First-principles data

Q: What does r2SCAN meta-GGA give for AlNi₉Hf₂ (P4/mmm, No. 123)?
A: The N(E) within ~0.4 eV of EF is 0.634 states/eV per atom.